Calculated properties

At the HSE06 level, PbMgI4 (P2/m) shows a theoretical VBM–CBM gap of 3.3 eV.
At the PBEsol level, Ti7S8 (Amm2) shows a theoretical VBM–CBM gap of 0.0 eV.